Calculated properties

[PBEsol] BMg3N3 (space group P4/mmm), +1.2% shear strain between [110] and [001]: strain energy per atom = 0.101 meV/atom, stress in shear = 0.255 GPa
[r2SCAN] Ba2LuO6P (space group Fm-3m), +1.6% biaxial strain in the (001) plane: strain energy per atom = 6.108 meV/atom, mean in-plane stress (negative in compression) = 4.705 GPa
[r2SCAN] Cl3InK (space group R3), +1% biaxial strain in the (0001) plane, other dimensions held: strain energy per atom = 0.935 meV/atom, mean in-plane stress (negative in compression) = 0.465 GPa
[MACE-MPA-0 (machine-learned potential)] Mn3S2Te2Zn (space group Pm), +1.2% shear strain between [001] and [010] (remark: doubtful): strain energy per atom = 0.112 meV/atom, stress in shear = 0.113 GPa
[PBEsol] rock-salt SrO (space group Fm-3m), +1.6% biaxial strain in the (001) plane, other dimensions held: strain energy per atom = 5.581 meV/atom, mean in-plane stress (negative in compression) = 3.343 GPa
[AM05] Cl6Na2PbSn (space group R3), -2% uniaxial strain along [0001]: strain energy per atom = 0.642 meV/atom, uniaxial stress (tension positive) = -0.285 GPa
[PBEsol] KLaRbTe4Y (space group P2/m), +0.8% biaxial strain in the (001) plane: strain energy per atom = 0.774 meV/atom, mean in-plane stress (negative in compression) = 0.415 GPa
[PBEsol] AsCd4P2Rb (space group R-3m), +1.5% biaxial strain in the (0001) plane, other dimensions held: strain energy per atom = 4.231 meV/atom, mean in-plane stress (negative in compression) = 1.712 GPa
[PBEsol] GaAlAsSb (space group Pmm2), -1.6% biaxial strain in the (001) plane: strain energy per atom = 4.063 meV/atom, mean in-plane stress (negative in compression) = -1.601 GPa
[CHGNet 0.3.0 (machine-learned potential)] Be2SSe (space group P-4m2), +0.8% uniaxial strain along [110]: strain energy per atom = 0.162 meV/atom, uniaxial stress (tension positive) = 0.361 GPa
[PET-OMAD-S+D3(BJ) (machine-learned potential)] AsB4PSb2 (space group R3m), -1% uniaxial strain along [11-20]: strain energy per atom = 0.983 meV/atom, uniaxial stress (tension positive) = -2.204 GPa
[PET-OMat-S+D3(BJ) (machine-learned potential)] W2MoS6 (space group Cm), -1.2% biaxial strain in the (001) plane: strain energy per atom = 2.456 meV/atom, mean in-plane stress (negative in compression) = -1.897 GPa